Computed values

MGGAC gives Mg$_{2}$Y$_{3}$Sn (P$\bar{3}$m1) (ε$_{biax}$ = +1.2% in the (0001) plane) a DOS within ~0.2 eV of E$_{F}$ of 0.483 states/eV per atom.
DFT (PBEsol) gives Cu$_{2}$NiSn (R3m) a DOS within ~0.2 eV of E$_{F}$ of 0.415 states/eV per atom.
DFT (PBEsol) gives La$_{4}$Pt$_{3}$Au (Pmm2) a DOS within ~0.2 eV of E$_{F}$ of 0.769 states/eV per atom.
DFT (LDA) gives RhAl$_{7}$ (P$\bar{6}$m2) (at 10 gigapascals) a DOS within ~0.2 eV of E$_{F}$ of 0.340 states/eV per atom.
DFT (PBEsol) predicts that Pd$_{2}$CoSn$_{4}$ (C2/m) ((001) in-plane biaxial strain of +3%, no out-of-plane cell relaxation) has a DOS within ~0.2 eV of E$_{F}$ of 0.497 states/eV per atom, a strain energy of 22.18 meV atom⁻¹ and an average in-plane stress (tensile positive) of 5.596 GPa.
hybrid DFT (HSE06) predicts that MgIn$_{2}$ (I4/mmm) has a DOS within ~0.2 eV of E$_{F}$ of 0.409 states/eV per atom, a Fermi velocity averaged over the Fermi surface of 11.51 10⁵ m/s, a Voigt-Reuss-Hill Poisson ratio ν$_{VRH}$ of 0.404, a v$_{L}$ (polycrystal) of 2.988 km s⁻¹, a shear sound speed (polycrystalline) of 1.198 km s⁻¹ and a Debye temperature Θ$_{D}$ from the average sound velocity of 139.3 K.
BLYP gives Ag4Ru5 (I4/mmm) a DOS within ~0.2 eV of E$_{F}$ of 0.880 states/eV per atom.
DFT (PBEsol) predicts that C15b MgLaNi$_{4}$ (ε$_{biax}$ = -1.5% in the (001) plane) has a DOS within ~0.2 eV of E$_{F}$ of 0.968 states/eV per atom, a strain energy of 3.463 meV atom⁻¹ and an average in-plane stress (tensile positive) of -2.511 GPa.